Computed values

| Compound | Symmetry | System | Functional | Number of unpaired electrons (q = +2) | Number of unpaired electrons (q = +1) | Number of unpaired electrons (q = 0) |
|---|---|---|---|---|---|---|
| wurtzite CdSe | No. 186 | Cr atom occupying a Cd lattice site | r²SCAN+rVV10 with HSE06 band edges | 2 | 3 | 4 |